According to LAK, Cl substituting for S (site 2 of 4) in Mg6S4SeTe (space group P3m1) (1 in 16) (remark: doubtful: the moment doesn't fit the electron count, so bands are partly filled on this k-mesh) has a net spin moment of the cell of 0.547 μB and a largest spin moment on one atom of 0.017 μB.
According to GGA-PBE, an ultrathin sheet of GeS5SeSn2 (remark: doubtful) has an electron affinity of 5.5 eV.
At the LDA level, the (001) surface of AlTaO4 (space group P2/c) (9.8 Å film) shows an ionization potential of 7.1 eV.
According to GGA-PBEsol, a (10-10) slab of InN (6.1 Å film) has an ionization potential of 5.2 eV.
At the r²SCAN level, CdIr2MgO12Sr6 (space group R32, no. 155) (remark: doubtful) shows a density of states within about 0.4 eV of the Fermi level of 0.306 states/eV per atom and a spin polarisation near the Fermi level of -72.25 %.
At the PET-MAD-S 1.6 (machine-learned potential) level, PbSeSnTe (space group R3m, no. 160) shows a volume of 31 Å³/atom.
According to GFN1-xTB (tight binding), NbSe4W (space group P-6m2, no. 187) (remark: doubtful: it relaxed to a cell whose proportions differ from the given one's by over 8%) has a density of states within about 0.4 eV of the Fermi level of 0.549 states/eV per atom.
According to GGA-PBEsol, the (100) surface of Rb2PdAgF6 (space group I4/mmm) (6.1 Å film) has a calculated band gap of 0.0 eV.